Crystal & System & Functional & Remark & Result \\
\hline
Si(111), with one H on each top Si atom & etch step H2O2(g) → H2O (near the surface, with no covalent bond to it) + O (on a further Si and a further H), with the surface's Si-H parted (the first reaction of H2O2 near the Si-Si back bond of (*Si)Si(OH)3; once the site has reacted with 2 H2O), 1.15 nm² cell & rev-vdW-DF2//r2SCAN+rVV10 & not checked against measurements & ΔE$_{ads}$ prior to reaction (< 0 when bound) -0.59 eV; ΔE (separated reactants → product) -4.66 eV \\
amorphous SiO$_2$ surface with an OH density of 4.1 nm⁻² & reaction O-Si(OEt)3* + H2O → O-Si(OH)(OEt)2* + EtOH (co-reactant's ligand exchange; following O-H* + Si(OEt)4 → O-Si(OEt)3* + EtOH; the grafted Si is bonded to one O of the surface), 1.45 nm² slab cell & HSE06-D3(BJ)//r2SCAN+rVV10 & not checked against measurements; one patch of a glass that a learned potential made & adsorption energy of the reactant before it reacts (negative values mean binding) -0.47 eV; reaction energy from separated reactants to separated products 0.23 eV; energy of the separated products relative to the separated reactants, at the best site found 0.09 eV; ΔE$_{rxn}$ from the separated reactants to the adsorbed products, prior to desorption -0.03 eV; energy needed to release the adsorbed product into the gas phase 0.26 eV \\